First-principles data

| crystal | symmetry | method | mean atomic volume [A^3/atom] |
|---|---|---|---|
| Zr5Te6 | P-3m1, #164 | r²SCAN+rVV10 | 26 |